First-principles data

compound  space group  functional  result
In₃AsSe₃  Cm  r2SCAN+rVV10  n(In 5s) per atom summed over filled states 1.0; normalized first moment of the occupied In 5s projected density of states about the VBM -6.21 eV; n(In 5p) per atom summed over filled states 1.6; n(As 4s) per atom summed over filled states 1.5; normalized first moment of the occupied As 4s projected density of states about the VBM -10.80 eV; n(As 4p) per atom summed over filled states 3.8
InPd₃Ca₂  R-3m  r2SCAN  zz component of the Ca electric-field-gradient tensor in its principal axis system 0.22 ×10²¹ V/m²; (Vxx − Vyy)/Vzz at the Ca site 0.00; magnitude of the Ca quadrupole coupling constant 0.222 MHz; highest NQR transition frequency for Ca 0.047 MHz; zz component of the Pd electric-field-gradient tensor in its principal axis system -10.0 ×10²¹ V/m²; (Vxx − Vyy)/Vzz at the Pd site 0.41
AmScO₃  Pnma  r2SCAN  E_f -3.53 eV atom⁻¹
buergerite tourmaline NaFe₃Al₆Si₆O₃₀B₃F  -  r2SCAN+U  bulk-to-shear modulus ratio 1.55; P-wave velocity VP 8.54 km s⁻¹; transverse speed of sound 5.02 km s⁻¹; Debye velocity 5.57 km s⁻¹; Debye temperature TD 758 K; κ_min 2.2 W/(m·K)
CuY₆S₄  Cmcm  r2SCAN  zz component of the Cu electric-field-gradient tensor in its principal axis system -3.22 ×10²¹ V/m²; (Vxx − Vyy)/Vzz at the Cu site 0.35; magnitude of the Cu quadrupole coupling constant 17.1 MHz; highest NQR transition frequency for Cu 8.74 MHz
Cr₂InBaO₈  P-3  r2SCAN+U  zz component of the Ba electric-field-gradient tensor in its principal axis system -8.27 ×10²¹ V/m²; (Vxx − Vyy)/Vzz at the Ba site 0.30; magnitude of the Ba quadrupole coupling constant 47.2 MHz; highest NQR transition frequency for Ba 24.0 MHz; zz component of the In electric-field-gradient tensor in its principal axis system -5.51 ×10²¹ V/m²; (Vxx − Vyy)/Vzz at the In site 0.27
SnZr₂P  R3m  r2SCAN  ħω_p (intraband, unscreened) 4.22 eV; minimum unscreened ħω_p over polarizations 3.50 eV; lowest plasmon excitation energy 17.36 eV; fraction of incident sunlight absorbed by an opaque specimen 47 %; VLT (10 nm film) 23 %; energy width ΔE of the hyperbolic window 0.00 eV
Ni₄LaP₂  P4₂/mnm  r2SCAN  zz component of the La electric-field-gradient tensor in its principal axis system 8.68 ×10²¹ V/m²; (Vxx − Vyy)/Vzz at the La site 0.74; magnitude of the La quadrupole coupling constant 43.2 MHz; highest NQR transition frequency for La 8.72 MHz; zz component of the Ni electric-field-gradient tensor in its principal axis system -2.74 ×10²¹ V/m²; (Vxx − Vyy)/Vzz at the Ni site 0.39
Cu₂Se₃O₆  P-1  r2SCAN+rVV10  bulk-to-shear modulus ratio 2.17; P-wave velocity VP 3.10 km s⁻¹; transverse speed of sound 1.65 km s⁻¹; Debye velocity 1.85 km s⁻¹; Debye temperature TD 222 K; κ_min 0.58 W/(m·K)
Sn₄Pd₂Sr₃  C2/m  r2SCAN  Sr 4d projected DOS at the Fermi level (states/eV per Sr atom) 0.21; Pd 4d projected DOS at the Fermi level (states/eV per Pd atom) 0.091; Sn 5s projected DOS at the Fermi level (states/eV per Sn atom) 0.029; Sn 5p projected DOS at the Fermi level (states/eV per Sn atom) 0.24
GaZnDy  P6₃/mmc  r2SCAN  volume-normalised absorption cross-section of a small spherical particle in water over 400–700 nm 20 μm²/μm³; volume-normalised absorption cross-section of a small spherical particle in water over 700–1350 nm 6.2 μm²/μm³
MnCd₃Cl₈  R-3m  HSE06  max abs(m) in Mn atomic spheres 4.52 μ_B
In₃CuSb₂Te₂  P-4m2  r2SCAN+rVV10  bulk modulus 49 GPa
IrFeNpU  F-43m  r2SCAN  volume-normalised absorption cross-section of a small spherical particle in water over 400–700 nm 8.2 μm²/μm³; volume-normalised absorption cross-section of a small spherical particle in water over 700–1350 nm 2.0 μm²/μm³
Rh₅Zr₄Ca  P4/mmm  r2SCAN  E_f -0.78 eV atom⁻¹
Nb₂YbBa₃O₉  P-3m1  r2SCAN  atomic volume 14.7 Å^3/atom
PaCsOSe₂  P2₁/m  r2SCAN+rVV10  atomic volume 31.8 Å^3/atom
Y2TiIr4Ga3  P-4m2  r2SCAN  DOS(EF) (with SOC) 0.52 per eV per atom
Zn₄Pd₃MgSr₂  P-4m2  r2SCAN  E_f -0.48 eV atom⁻¹
strontium iron tungstate  P-1  r2SCAN+U  DOS effective mass md* of the conduction band 3.0 m_e; effective density of states in the conduction band at 300 K 1.3e+20 cm⁻³; splitting between the lowest CB and the next like-spin CB 0.00 eV; hole effective mass 28 m_e; hole DOS effective mass 17 m_e; NV (300 K) 1.7e+21 cm⁻³
KBrO2F2  Cmcm  r2SCAN shifted to the HSE06 gap  long-wavelength index of refraction 1.56; ion-clamped dielectric constant 2.44; optical constant n at 589 nm 1.58; long-wavelength Δn 0.178; birefringence at 589 nm 0.191; Vd 35
Rb₃B₆O₁₀Br  R3m  r2SCAN  n(Rb 4p) per atom summed over filled states 6.0; normalized first moment of the occupied Rb 4p projected density of states about the VBM -8.40 eV; n(B 2p) per atom summed over filled states 1.1; normalized first moment of the occupied B 2p projected density of states about the VBM -5.57 eV; n(O 2p) per atom summed over filled states 4.9; normalized first moment of the occupied O 2p projected density of states about the VBM -3.38 eV
GaV₆P  Pm-3  r2SCAN  interband contribution to ε2 at 3 eV 22; interband contribution to ε2 at 5 eV 9.8
Y2NiPdC  P4/mmm  r2SCAN  modulus of rigidity 55.1 GPa; modulus of elasticity 143 GPa; transverse contraction ratio 0.30; ρ 6.64 g/cm^3; bulk modulus 117 GPa; universal elastic anisotropy index 1.2